At the PBEsol level, indium-site germanium (4-fold site) in In2CS (R3m, no. 160) (1/14 substitution) shows a calculated E_LUMO − E_HOMO of 0.000 eV.
At the PBE level, a (110)-oriented Ni surface (Fm-3m, no. 225) (8.7 Å thick layer) shows an average DOS within approximately ±0.2 eV of the Fermi level of 1.901 states/eV per atom, a DOS spin polarization near EF of -81.13 % and a largest local magnetic moment (spin contribution) of 0.753 μB.
According to PBEsol, a sheet of HfZrSnSe2S4 (remark: doubtful) has an electron affinity χ of 5.38 eV.
According to RPBE, a (100)-oriented Li2LuCl5 surface (I4/m, no. 87) (8.1 Å thick layer) (remark: doubtful: it includes the strain energy of another functional's geometry) has a surface energy γ of 0.23 J m-2.
At the SCAN level, a (110)-oriented CuAsN2 surface (I-42d, no. 122) (4.8 Å thick layer) shows a workfunction of 5.30 eV.
According to PET-OMat-S (machine-learned potential), Fe2Co3PtNi2 (R3m) has an elastic stiffness constant C44 of 65.11 GPa and a highest zone-center phonon frequency of the computed cell of 288.9 cm^-1.
According to PBEsol, HfNb2CN2 (P-3m1, no. 164) has an a-axis lattice constant of 3.143 Å and a unit-cell edge length c of 7.707 Å.
According to PBEsol, a (110)-oriented RuFe2Ni surface (P4/mmm, no. 123) (6.3 Å thick layer) has a surface energy γ of 2.49 J m-2.
At the HSE06@PBE level, a (110)-oriented zinc-blende InP surface (8.4 Å thick layer) shows a calculated min. direct gap of 1.792 eV. Measurements on bulk InP (cubic (-43m), F-43m) find a band gap of 1.35 eV.
At the PBEsol level, a (10-11)-oriented rhombohedral Al4C3 surface (R-3m, no. 166) (5.8 Å thick layer) shows a valence band maximum below the vacuum level of 4.27 eV.
According to PBEsol, a neutral Ag vacancy in Ag2In3 (P-3m1) (30-atom cell) has a mean outward displacement of first-shell atoms from the defect site of -0.103 Å and a maximum host-atom displacement of 0.328 Å.
At the PBE level, Si4GeC3 (P-43m, no. 215) (remark: doubtful) shows an average DOS within approximately ±0.4 eV of the Fermi level of 0.119 states/eV per atom.
According to PBE+D3, GaAlO3 (R-3, no. 148) has an E_form of -2.46 eV atom⁻¹.
At the LDA level, the (10-10) surface of Ti4Al2CN (P-3m1) (13.0 Å film) shows an average DOS within approximately ±0.2 eV of the Fermi level of 0.650 states/eV per atom.
According to PBE, the (11-20) surface of InAlNSb (P3m1) (7.9 Å film) has an average nearest-neighbor distance of 2.118 Å, a film thickness (nucleus to nucleus) of 7.435 Å and a shortest nearest-neighbor distance of 1.804 Å.
According to MACE-MPA-0+D3(BJ) (machine-learned potential), Na2TaNbO6 (R3, no. 146) has a B0 of 126 GPa.